Simulation summary

SevenNet-0 (machine-learned potential) gives Mg$_6$S$_2$SeTe$_3$ (#8) a ΔE$_f$ of -1.10 eV/atom. GFN1-xTB (tight binding) gives WSSe (#8) (+0.8% biaxial strain in the (100) plane) a hole conductivity effective mass (directional harmonic mean) of 0.710 m0, a strain energy per atom of 1.559 meV/atom and a mean in-plane stress (negative in compression) of 1.706 GPa.